Computed values

diffusion of carbon along a Σ7 (321)[-111] symmetrical tilt grain boundary in face-centered cubic iridium / RPBE (remark: the same calculation in r2SCAN missed its lab check) / solute segregation energy from the preferred site in bulk iridium (negative for binding): -1.28 eV